Computed values

At the r2SCAN level, ordered Ge-for-Si substitution (1 per 32 Si sites) in Si (Fd3̄m) (Si₃₁Ge (I4̄3m), uncharged cell, pure shear stress on (111) along [112̄], other stresses zero) (remark: not checked against measurements; earlier instabilities weren't tested) shows an ideal shear strength τ_max (first peak of true stress vs. strain) of 9.33 GPa, a critical engineering shear strain at the stress peak of 38.5 % and a relative change in theoretical shear strength compared with the undoped material of -1.4 %. At the HSE06 on r²SCAN geometries level, AlN (P6₃mc) (hexagonal wurtzite, hydrostatic pressure held at 8 GPa, shear in the (0001)[11̄00] system, other stresses kept at their hydrostatic values, stress and strain zeroed after pressurization) (remark: not checked against measurements) shows a theoretical shear strength estimated at the r2SCAN peak-stress strain of 20.3 GPa.